PBEsol ΔSCF on r²SCAN+rVV10 geometries gives a surface Ta atom (bonded to 10 Ta, and to Cl and Ta of the adsorbate; 0.1 Å above the adsorbate-free surface's top heavy atom; one of 2 alike) beside reacted TaCl5 (split into Cl3Ta (on Ta) and 2 × Cl (on Ta)) on adsorbate-free Ta(110) (coverage 0.81 per nm²) (remark: its lab check passed, but had no case like this; other products may be lower) an E_B(Ta 4f7/2) (E_F = 0, calibrated to one experimental line) of 22.03 eV and a XPS chemical shift of Ta 4f7/2 from the substrate component of 0.46 eV.
PBEsol ΔSCF on r²SCAN+rVV10 geometries gives a surface Ta atom (bonded to H and 3 N; level with the adsorbate-free surface's top heavy atom) beside reacted EtOH (split into C2H5O (on Ta) and H (on Ta)) on bare θ-TaN(0001), ending in Ta (coverage 1.12 per nm²) (remark: its lab check passed, but had no case like this; the surface is metastable, as it has a lower form; its calibration, in a metal, may not carry over; other products may be lower) an E_B(Ta 4f7/2) (E_F = 0, calibrated to one experimental line) of 22.55 eV.